First-principles data

## CuHg2InS4 (Pmn21), calculated at 300 K
r2SCAN results
phononic part of the thermal conductivity: 1.2 W/m-K
lattice thermal conductivity κ_l in the absence of isotopic disorder: 1.2 W/m-K
lattice thermal conductivity κ_L for 100 nm grains: 0.88 W/m-K
lattice contribution to the thermal diffusivity: 0.75 mm²/s
C_V: 1.64 MJ/(m³ K)
C_v-weighted anharmonic phonon linewidth as % of frequency: 3.7

## KLi2BO3 (Pnma)
r2SCAN results
phonon cutoff frequency: 1396 cm-1
highest Γ-point LO phonon wavenumber: 1396 cm-1
first moment of the normalized phonon density of states: 468 cm-1
Debye temperature θ_D from the average phonon frequency: 897 K
widest gap in the phonon density of states: 273 cm-1
ZPVE: 86.9 meV/atom